Crystal	Symmetry	Theory	Result
MnGaSn	I4/mmm, tetragonal	r²SCAN	occupation n_5s per Sn atom 1.4; EF-referenced center of mass of the occupied Sn 5s partial DOS -7.34 eV; occupation n_5p per Sn atom 2.6; EF-referenced center of mass of the occupied Sn 5p partial DOS -3.36 eV
La4N2Te3	Pnma, orthorhombic	r2SCAN+rVV10	first-order pressure coefficient of the electronic gap -28.9 meV/GPa; calculated dE_g/d ln V 1.55 eV; calculated V(∂Eg^dir/∂V) 1.97 eV; bulk modulus 53.7 GPa
V2Mo3Cr	Cmmm, orthorhombic	r²SCAN	plasma frequency 6.87 eV; rms band velocity at the Fermi level 6.96 ×10⁵ m/s; bulk resistivity × electron mean free path 7.67 ×10⁻¹⁶ Ω m²; ħω_p,min 6.67 eV; maximum plasma energy ħω_p 7.18 eV; ρ × λ (best axis) 7.18 ×10⁻¹⁶ Ω m²
Zr3RhPtAuZn3	P-6, hexagonal	r²SCAN	Bader volume averaged over Zr sites 14.0 Å^3; Bader volume averaged over Rh sites 22.3 Å^3; Bader volume averaged over Pt sites 24.6 Å^3; Bader volume averaged over Au sites 23.1 Å^3; Bader volume averaged over Zn sites 14.8 Å^3